Formula; Space group; Case; Theory; Work function Φ [eV]
Y8C4Bi; C2/m; (110) surface, 3.5 Å film; HSE06; 2.37